DFT results

We ran ωB97M-V//r2SCAN+rVV10 on a neutral Y atom on Al's site in clean AlN(000$\bar{1}$) 2x2, Al adatom model (1.00 nm² cell) (remark: r2SCAN+rVV10 missed its lab check) and found that its energy change on moving the atom from the sixth atomic layer into an adatom's place, negative if favourable is -3.20 eV, its 6th-to-2nd-layer segregation energy, negative when segregation is favoured is -2.62 eV and its segregation energy from layer 6 to layer 4, negative if favorable is -0.06 eV.